{"formula": "triclinic NiInF6", "sg": "P-1, No. 2", "case": "for T = 600 K", "xc": "r2SCAN+U", "cubic anharmonic force as a percentage of the harmonic force at classical thermal displacements": 28, "percent 4-phonon contribution to τ⁻¹ of heat-carrying phonons": 19, "coherence contribution to lattice thermal conductivity in percent": 18}